First-principles data

r²SCAN with HSE06 band edges gives a sulfur atom occupying a phosphorus lattice site (S_P) in β-CdP2 [P43212, tetragonal] (site 8b at 0.02 0.02 0.63) a spectral width of the emission at T = 300 K (h⁺ capture, initial q = 0) of 0.47 eV.
r²SCAN+U gives Nb9O25W [C2, monoclinic] a magnetization M of 0.0 μB/atom.